Calculated properties

Formula & Space group & Functional & VRH shear modulus G [GPa] & Young's modulus E in the Hill approximation [GPa] & Elastic tensor component C11 [GPa] & Elastic tensor component C12 [GPa] & Elastic tensor component C13 [GPa] & Elastic tensor component C33 [GPa] \\
\hline
CdCu₆In & P-6m2 & PET-OMAD-S (machine-learned potential) & 39.77 & 107.9 & 168.5 & 104.8 & 91.04 & 223.0 \\
CuAg & P-6m2 & SevenNet-0 (machine-learned potential) & 24.12 & 67.03 & 128.9 & 89.99 & 77.64 & 165.4 \\